DFT results

[DFT-HSE06] triply Si-backbonded Si dangling-bond defect with additional H close to where Si2N2O meets the (001) face of silicon, z = 1.0 Å into Si, with z = 0 at interface 2 (remark: one site in one model; a lower structure may be missing; this method missed its lab check): binding energy E_b (> 0 if bound) with respect to the H interstitial 8.4 Å deep in Si, for E_F at the Si VBM = 1.83 eV, binding energy relative to interstitial H at a depth of 8.4 Å in the Si (positive if bound) with the Fermi level at Si midgap = 2.39 eV, energy cost of moving the bound H to an interstitial site 8.4 Å into the Si when the Fermi level lies at the Si conduction band minimum (CBM) = 2.18 eV